First-principles data

- interstitial O at the coincidence interface of B20 CoSi(001) with Ta-terminated WC-type TaN(0001), most stable interstitial site, one solute atom per 1.54 nm², matched at 8:21 surface cells, rotated by 0°, TaN strained by -0.5% and -1.5%: DFT-r2SCAN (remark: not checked against measurements; an idealized interface, with no sites tried inside the TaN; may not be fully relaxed; the host has moments that may be an artifact; the interface was relaxed in a higher electronic state) segregation energy from an interstitial site in bulk CoSi (negative if bound) -3.69 eV
- fluorine interstitial at the coincident-site interface joining B20 CoSi(001) to the N-terminated TiN(111) face, one solute atom per 1.15 nm², matched at 6:15 surface cells, rotated by 0°, TiN strained by 1.5% and -2.4%: DFT-PBEsol (remark: not checked against measurements; an idealized interface, with no sites tried inside the TiN; the interface was relaxed in a higher electronic state) segregation energy from an interstitial site in bulk CoSi (negative if bound) (most stable site) -3.54 eV
- interstitial H at the coincidence interface of B20 CoSi(001) with Ru(0001), most stable interstitial site, one solute atom per 0.96 nm², matched at 5:15 surface cells, rotated by 11.6°, Ru strained by 2.5% and -1.4%: DFT-r2SCAN (remark: not checked against measurements; an idealized interface, with no sites tried inside the Ru; the host has moments that may be an artifact; the interface was relaxed in a higher electronic state) segregation energy from an interstitial site in bulk CoSi (negative if bound) -0.75 eV
- interstitial H at the coincidence interface of B20 CoSi(001) with Ti(0001), one solute atom per 1.15 nm², matched at 6:15 surface cells, rotated by 0°, Ti strained by 3.4% and -0.5%: DFT-r2SCAN (remark: not checked against measurements; an idealized interface, with no sites tried inside the Ti; the partner has distorted; the host has moments that may be an artifact; the interface was relaxed in a higher electronic state) segregation energy from an interstitial site in bulk CoSi (negative if bound) (most stable site) -1.66 eV
- interstitial N at the coincidence interface of B20 CoSi(001) with O-terminated α-quartz SiO2(0001), one solute atom per 1.54 nm², matched at 8:7 surface cells, rotated by 0°, SiO2 strained by 2.9% and 1.8%: DFT-PBEsol (remark: not checked against measurements; an idealized interface, with no sites tried inside the SiO2; the partner has distorted; the host has moments that may be an artifact; the interface was relaxed in a higher electronic state) segregation energy from an interstitial site in bulk CoSi (negative if bound) (most stable site) -3.51 eV